Calculated properties

Within MS0, the (010) surface of SrV2O6 [C2/m] (3.6 Å film) (remark: doubtful: it includes the strain energy of another functional's geometry) is found to have a specific surface energy of 0.5 J/m2. Zn substituting for Au in Ba2CaAu [P4/mmm] (1 in 8) was studied in optB88-vdW, where its density of states within about 0.4 eV of the Fermi energy equals 1.014 states/eV per atom. Within optB86b-vdW, Bi2 Ge2 Se5 [Cm, no. 8] is found to have an electron effective mass of 0.16 m_e. Within DFT-HSE06, a molybdenum-on-tantalum substitution (Mo_Ta) in Ni1 Ta2 V3 [R-3m, no. 166] (site fraction 1/8) (remark: doubtful: it includes the strain energy of another functional's geometry) is found to have an energy of substitution of 0.5 eV.